Computed values

C16H14K2N6O5 (space group C2, monoclinic) by r2SCAN+rVV10 => formation energy per atom -0.34 eV per atom
strontium indium tin oxide (SrIn2SnO6) (space group R-3, rhombohedral) by r2SCAN => formation energy per atom -2.10 eV per atom
intermetallic ZnIn2Ga8 (space group P4/mmm, tetragonal) by r2SCAN => formation energy per atom 0.10 eV per atom
Li4CoPoO6 (space group C2, monoclinic) by r2SCAN+U => formation energy per atom -1.68 eV per atom
copper manganese chromium oxide (CuMnCrO4) (space group Imma, orthorhombic) by r2SCAN+U => formation energy per atom -1.81 eV per atom
rubidium lead fluoride (Rb2PbF4) (space group Pbam, orthorhombic) by r2SCAN => formation energy per atom -2.74 eV per atom
Rb2Sn(OH)6 (space group R-3, rhombohedral) by r2SCAN => formation energy per atom -1.44 eV per atom
intermetallic RuPt8 (space group I4/mmm, tetragonal) by r2SCAN => formation energy per atom -0.01 eV per atom
aluminum titanium oxide (AlTi2O4) (space group I-4, tetragonal) by r2SCAN+U => formation energy per atom -3.07 eV per atom
potassium sodium cadmium chloride (K2NaCdCl5) (space group Cmc21, orthorhombic) by r2SCAN+rVV10 => formation energy per atom -1.95 eV per atom
TiSbTe (space group Immm, orthorhombic) by r2SCAN => formation energy per atom -0.58 eV per atom
intermetallic TbZn3 (space group Pnma, orthorhombic) by r2SCAN => formation energy per atom -0.41 eV per atom